Computed values

formula, symmetry, method, calculated direct band gap [eV], measured
Kr (krypton), Pm-3n, HSE06+D3, 8.453, "Kr (solid, Fm-3m): band gap 11.7 eV"